{"compound": "a-Hf0.86Si0.14Ox", "method": "r²SCAN", "remark": "a learned potential made the glass", "static dielectric constant": 15.9}
{"compound": "a-Si0.5B0.44K0.06O1.69", "method": "r²SCAN", "remark": "a learned potential made the glass", "static dielectric constant": 4.15}
{"compound": "a-Si0.5P0.3K0.2O1.85", "method": "r²SCAN", "remark": "a learned potential made the glass", "static dielectric constant": 5.09}
{"compound": "a-Te0.37As0.33Ge0.3", "method": "r²SCAN", "remark": "a learned potential made the glass", "static dielectric constant": 23.6}
{"compound": "a-Zn0.59Si0.28Ga0.13O1.34", "method": "r²SCAN", "remark": "a learned potential made the glass", "static dielectric constant": 10.1}
{"compound": "amorphous Zn52Ga21W20Si7 oxide", "method": "r²SCAN", "remark": "a learned potential made the glass", "static dielectric constant": 10.6}
{"compound": "a-Si0.5Al0.34Y0.16O1.75", "method": "r²SCAN", "remark": "a learned potential made the glass", "static dielectric constant": 7.01}
{"compound": "amorphous silicon aluminum oxynitride (Si0.71Al0.29O0.928N0.618)", "method": "r²SCAN", "remark": "a learned potential made the glass", "static dielectric constant": 6.40}